Within r²SCAN+rVV10, a surface O atom (bonded to Si, and to Si of the adsorbate; 0.9 Å below the adsorbate-free surface's top heavy atom) beside reacted SiHMe3 (split into C3H9Si (on O) and H (on Si)) on dried non-crystalline SiO$_2$ with strained, surface-exposed Si and free OH at an areal density of 1.4 nm⁻² (adsorbate coverage of 0.69 per nm²) (remark: one small patch, and a learned potential made the glass; the surface is metastable, as it has a lower form; other products may be lower) is found to have an internuclear distance of the oxygen-silicon bond of 1.60 Å and an interatomic distance of the O-Si bond (substrate to adsorbate) of 1.65 Å.